First-principles data

DFT (r2SCAN) run on amorphous mixed oxide of indium, gallium and zinc in the atomic proportions 3:1:2, O atom (bonded to 1 In and 2 Ga; 2.53 Å from the defect) at interstitial H (charge -1; as H on metal; nearest metals In at 1.7 Å, Ga at 2.9 Å, In at 3.0 Å, In at 3.4 Å and In at 3.4 Å) (remark: not checked against measurements; a learned potential made the glass; usually not the lowest form at this charge; without the cell's charged background, about 0.2 eV higher per unit of positive charge; with the core hole its sign may differ) finished: initial-state O 1s core-level binding energy shift relative to the O average in the defect-free film = 0.45 eV, change in the atom's initial-state O 1s binding energy on introducing the defect = -0.10 eV
transition-state theory on r²SCAN+rVV10 run on non-crystalline Zr2Al2O7, reaction Al-O + H2O → Al-OH + H-O of one molecule with one Al-O bond, at one 2.08 Å bond picked as typical, with the attacked Al bonded to 5 O, and the leaving O to 2 Al and 2 Zr at angles of 91°, 94° and 109° to the bond (remark: not checked against measurements; a learned potential made the glass; other bonds change too; the search is unsure in glasses with a metal; no tunnelling or back reaction) finished: lg k at 400 °C (rate constant k in s⁻¹, reactant molecule already beside the bond) = 8.5, log10(r/s⁻¹) for the per-bond rate r at 400 °C and an equilibrium gas pressure of 1 bar = -7.3, lg k at 900 °C (rate constant k in s⁻¹, reactant molecule already beside the bond) = 10.7, log10(r/s⁻¹) for the per-bond rate r at 900 °C and an equilibrium gas pressure of 1 bar = -2.3
PBEsol on rescaled r²SCAN geometries run on IrAl in Pm-3m, freestanding 0.85-nm-thick (110)-oriented thin film, 4 atomic layers, 300 K, current along [001] (remark: not checked against measurements) finished: ballistic-limit G/W (chemical potential shift Δμ = -0.2 eV) = 11.0 G₀/nm, ballistic-limit G/W (chemical potential shift Δμ = -0.1 eV) = 10.0 G₀/nm, ballistic-limit G/W (chemical potential shift Δμ = +0.1 eV) = 8.69 G₀/nm, ballistic-limit G/W (chemical potential shift Δμ = +0.2 eV) = 8.03 G₀/nm
r²SCAN on r²SCAN+rVV10 geometries run on α-cristobalite SiO2(101) with 4.9 single silanols per nm², C atom (in C7H12HfNO; bonded to 3 H and N; one of 2 alike) of the adsorbed product of the step O-Hf(C5H5)(NMe2)2* + H2O → O-Hf(C5H5)(NMe2)(OH)* + HNMe2 (earlier: HfCp(NMe2)3 binds at O-H and loses NMe2 as HNMe2), coverage 0.61 per nm² (remark: the product may have lower forms) finished: C Bader charge (ground state) = 0.35 e, atoms-in-molecules (AIM) charge on C with the core vacancy present and its charge counted = -0.76 e, Bader electrons gained by the adsorbate upon core-hole creation (overestimates the charge transfer) = 0.08, range (max − min) of C 1s shifts over like atoms in the initial-state approximation = 0.14 eV